Computed values

Task: estimate the r2SCAN+rVV10 result for CuAl2SiTe6 (space group P1, no. 1).
Answer: magnetic moment 0.00 μ_B/atom

Task: estimate the the RPA on the bulk modulus (on r2SCAN's orbitals) result for AgSnTe2 (space group Pmmn).
Answer: B0 (RPA) 59 GPa